At the r²SCAN level, S on Ru's site at the I2 stacking fault on (0001) in Ru [P63/mmc] (remark: not checked against measurements; a lower structure may be missing) shows a segregation energy (on the site nearest the fault plane, negative if bound) of -0.650 eV.
At the r2SCAN+SOC level, BaMg$_4$Ge$_3$ [P4/mmm, tetragonal] (r2SCAN-relaxed structure) (remark: its Fermi surface is small, so slight doping could change this greatly) shows a ballistic conductance per area (across the (001) plane) of 0.0384 ×10¹⁵ S/m², a ballistic conductance per area (across the (100) plane) of 0.0415 ×10¹⁵ S/m², a ballistic conductance per area (across the (110) plane) of 0.0460 ×10¹⁵ S/m², a ballistic conductance per area (across the (101) plane) of 0.0430 ×10¹⁵ S/m² and a ballistic conductance per area (across the (111) plane) of 0.0456 ×10¹⁵ S/m².
At the optB88-vdW//rev-vdW-DF2 level, SiH$_3$SiH$_2$SiH$_2$* → SiH$_3$SiH$_2$* + SiH$_2$* over the Si-terminated (011) facet of PtSi (b < a < c) (remark: not checked against measurements) shows a reaction energy (each species adsorbed separately) of -0.41 eV.
At the PBEsol + Boltzmann transport with a constant relaxation time level, Y$_2$MgCu$_2$ [P4/mbm, tetragonal] (r2SCAN-relaxed structure) (remark: the same calculation in r2SCAN missed its lab check on Hall coefficients for a constant mean free path; the mean Hall coefficient's sign depends on the scattering that is assumed) shows an ordinary weak-field Hall coefficient at 295 K (negative if electron-like) (field along a) of 0.684 ×10⁻¹⁰ m³/C, an ordinary weak-field Hall coefficient at 295 K (negative if electron-like) (field along c) of 0.808 ×10⁻¹⁰ m³/C and an ordinary weak-field Hall coefficient at 295 K (negative if electron-like) (averaged over directions) of 0.725 ×10⁻¹⁰ m³/C.
According to optB88-vdW//rev-vdW-DF2, the formation of Ir(acac)2* + acac* from Ir(acac)3* on Ir(111) (acac: acetylacetonate) (remark: the same calculation in rev-vdW-DF2 missed its lab check; the barrier may be far too high, as the path may not begin at the reactant's lowest pose; DFT didn't follow the whole path) has an activation barrier from the adsorbed reactant of 1.24 eV and an energy of the transition state relative to the gas-phase reactant of -0.98 eV.
At the HISS level, the ($\mathrm{V_{Si}}$–$\mathrm{V_{Si}}$) defect complex in Si (M$_{tot}$ = 0 μ_B at q = 0, M$_{tot}$ = 1 μ_B at q = -1) (remark: may be a broken-symmetry spin state; the spin is unsure; the carrier changes its orbital on the way; such barriers missed their lab check, and real ones can be far lower) shows a Marcus capture barrier (hole capture at charge -1) of 0.63 eV.
At the r2SCAN+rVV10 level, CHF$_3$ at the OH-terminated 4H-SiC(0001) surface, one OH per topmost Si (not dissociated, surface concentration 1.02E14 cm-2) (remark: not checked against measurements; an idealized termination) shows an adsorption energy (negative if bound) of -0.26 eV.
According to HSE06, the ($\mathrm{Sn_{Ga}}$–$\mathrm{V_{O}}$) defect complex in InGaZnO$_4$ [P2/m, monoclinic] (cations ordered, O site, first shell of 1 Ga + 3 In with mean distance 2.15 Å, m$_{tot}$ = 0 μB at q = +3 and 1 μB at q = +2, metastable (not lowest-energy) state at q = +2) (remark: one charge is never the lowest (negative U); the pair isn't bound at some charges) has a transition level above valence band (+3/+2) of 1.64 eV and a transition level below conduction band (+3/+2) of 1.38 eV.